First-principles data

vdW-DF3-opt2 run on TlTaS₃ (Pnma) finished: heat of formation = -0.9 eV per atom
HSE06 run on CsSb(OH)₄ (C2) finished: heat of formation = -1.2 eV per atom
LDA run on Nb₂NS₂ (P3̄m1) finished: heat of formation = -1.3 eV per atom
r2SCAN run on Na8Ir(HF2)F10 (C2/m) finished: heat of formation = -2.5 eV per atom
r2SCAN run on KYSiS₄ (P2₁) finished: heat of formation = -1.6 eV per atom
r2SCAN+rVV10 run on Na2Tl2SiTe4 (C2/c) finished: heat of formation = -0.5 eV per atom
r2SCAN+rVV10 run on LiCuTe (P4/nmm) finished: heat of formation = -0.6 eV per atom
r2SCAN run on Li₅Zr₂N₄ (P3̄m1) finished: heat of formation = -1.0 eV per atom
r2SCAN+rVV10 run on Cs2LiScI6 (P-3m1) finished: heat of formation = -1.6 eV per atom
r2SCAN run on ScNiC₂ (Amm2) finished: heat of formation = -0.4 eV per atom
r2SCAN+rVV10 run on Y₃Se₂I₂ (R3̄m) finished: heat of formation = -1.8 eV per atom
r2SCAN run on CaLaBe4Si4 (P4/mmm) finished: heat of formation = -0.3 eV per atom